First-principles data

Mn$_5$Ge (space group #65); r2SCAN; unscreened Drude plasma frequency ħω_p 3.69 eV; unscreened plasma energy (minimum over polarisation directions) 3.28 eV; first (lowest) plasmon energy 16.56 eV; solar absorptance α$_s$ (opaque) 45 %; visible light transmittance of a 10 nm film 25 %; width of the hyperbolic frequency range 0.00 eV
Yb$_2$InGe$_2$ (space group #127); r2SCAN; mean net atomic charge of Yb from Bader analysis 1.35 e; mean net atomic charge of In from Bader analysis -0.29 e; mean net atomic charge of Ge from Bader analysis -1.21 e
BaScGa (space group #129); r2SCAN; volume-normalized absorption cross section of a small nanosphere in water (400–700 nm) 17 μm²/μm³; volume-normalized absorption cross section of a small nanosphere in water (700–1350 nm) 4.9 μm²/μm³
LaNiZn (space group #12); r2SCAN; ε″ (interband, 3 eV) 14; ε″ (interband, 5 eV) 5.5
Zr4VN4 (space group I4/m); r2SCAN; density of states at the Fermi level 0.18 per eV per atom
BaPdZn$_6$ (space group #123); r2SCAN; 5p orbital population per Ba atom (occupied states) 6.0; DOS-weighted average of E − E$_F$ over occupied Ba 5p states -13.52 eV; 4d orbital population per Pd atom (occupied states) 9.7; DOS-weighted average of E − E$_F$ over occupied Pd 4d states -3.20 eV; 3d orbital population per Zn atom (occupied states) 10; DOS-weighted average of E − E$_F$ over occupied Zn 3d states -7.36 eV
Cs2CeSnS4 (space group P2/m); r2SCAN+rVV10; average volume per atom 30.2 Å^3/atom
BaPd$_4$Sn$_4$ (space group #87); r2SCAN; rigidity modulus 24.4 GPa; E 66.8 GPa; negative ratio of transverse to axial strain 0.37; density ρ 7.94 g/cm3; hydrostatic bulk modulus 84.1 GPa; universal elastic anisotropy (A$_U$) 2.8
Na$_4$PbGe$_2$Te$_6$ (space group #5); r2SCAN+rVV10; average volume per atom 31.1 Å^3/atom
KTlCu$_2$Cl$_6$ (space group #148); r2SCAN + SOC; valence-band spin splitting 0.00 meV; valence-band spin-splitting coefficient α 0.00 eV Å; conduction-band spin splitting 0.00 meV; conduction-band spin-splitting coefficient α 0.00 eV Å
Ta$_2$NiS$_6$ (space group #12); r2SCAN+rVV10; PDOS(E$_F$) of nickel 3d orbitals per eV per atom of Ni 0.098; PDOS(E$_F$) of tantalum 5d orbitals per eV per atom of Ta 0.30; PDOS(E$_F$) of sulfur 3p orbitals per eV per atom of S 0.059
SrLa$_3$Pd$_8$ (space group #156); r2SCAN; density of states at the Fermi level 0.65 per eV per atom
Rb4OSe (space group Fddd); r2SCAN+rVV10; size of the O NMR quadrupolar coupling C$_Q$ 2.23 MHz; highest ν$_{NQR}$(O) 0.645 MHz; V$_{zz}$(Se) -0.94 ×10²¹ V/m²; electric field gradient asymmetry η at the selenium nucleus 0.08
SmRhBi (space group #62); r2SCAN; ρ × λ (worst axis) 27.5 ×10⁻¹⁶ Ω m²
LaBiMn$_2$O$_6$ (space group #26); r2SCAN+U; hole effective mass along b 1.9 m_0; c-axis hole effective mass 2.1 m_0; m$_h$* along a 2.2 m_0
V$_2$MoIn (space group #123); r2SCAN + SOC; orbital moment per V atom (M ∥ c) -0.023 μ_B; orbital moment per Mo atom (M ∥ c) -0.004 μ_B; local orbital moment on V for spin quantisation along the a axis -0.024 μ_B; local orbital moment on Mo for spin quantisation along the a axis -0.005 μ_B